Calculated properties

When the (010) surface of TiP2O7 (Pc) is calculated with r2SCAN+rVV10, the surface energy is 1.24 J/m2. We ran DFT (r2SCAN) on RuLi4Si (P4/nmm, No. 129) and found that its shear modulus is 35 GPa and its Young's modulus is 81 GPa. We ran DFT (r2SCAN) on TiFe4Co4ZnGa2 (I-4m2) and found that its bulk modulus is 135 GPa. We ran DFT (r2SCAN) on Al6As4O15 (P-1, No. 2) and found that its energy of formation is -2.47 eV/atom. We ran r2SCANh on Sn5InIr4TiSc4Li5 (I-4, No. 82) (remark: without LO-TO splitting) and found that its top optical phonon is 410 cm-1. When ThHfV2O9 (Cmc21) is calculated with r2SCAN+U, the density is 5.17 g/cm³ and the energy above competing phases is 39 meV/atom. We ran DFT (r2SCAN) on the (10-11) surface of Ta5Nb2 (P6/mmm) and found that its work function is 4.04 eV. We ran hybrid DFT (HSE06) on ScYSe3 (Pnma, No. 62) and found that its computed band gap is 2.17 eV. When stibioclaudetite (SbAsO3) is calculated with DFT (r2SCAN), the electronic permittivity by r2SCAN is 4.22. We ran DFT (r2SCAN) on Na3AlNb2O6 (R-3m) and found that its energy of formation is -2.57 eV/atom. We ran r2SCAN+rVV10 on the (0 1 0) face of Ga2In2ZnAs4Te (Cm, No. 8) and found that its ionization energy is 5.14 eV. When the (0 0 1) face of Li5SiSb4 (C2/m, No. 12) (another cut) is calculated with DFT (r2SCAN), the work function is 3.74 eV. When Sn2CuIrRhZr2Li (R3m, No. 160) is calculated with hybrid DFT (HSE06), the computed band gap is 0.68 eV. When Hf4AsN4Br2 (R-3m, No. 166) is calculated with r2SCAN+rVV10, the density is 9.02 g/cm³, the energy above competing phases is 29 meV/atom, the cohesive energy is 6.50 eV/atom and the states at Fermi level is 0.12 per eV per atom. When TlSe-type In0.5Ga0.5Se (I4/mcm, No. 140) is calculated with hybrid DFT (HSE06), the computed band gap is 0.11 eV. When TiBaHO2 (P4/mbm, No. 127) is calculated with DFT (r2SCAN), the largest atomic moment is 0.61 μB, the magnetisation is 0.00 T and the lead of parallel spins over the best other order is -20.4 meV per magnetic atom.